aminated m-HfO2(001) with 3.8 bridging NH2/nm² and 3.8 bridging OH/nm², C atom (in C7H5CoO2; bonded to H, 2 C and Co; one of 5 alike) of reacted CoCp(CO)2 (turned into C7H7CoNO2 (with NH2 from the slab, on Hf)), coverage 0.95 per nm² by r²SCAN on r²SCAN+rVV10 geometries (remark: the surface is metastable, as it has a lower form; other products may be lower) => Bader charge of C (ground state) -0.03 e, range of the initial-state C 1s shifts over the like atoms (highest less lowest) 0.28 eV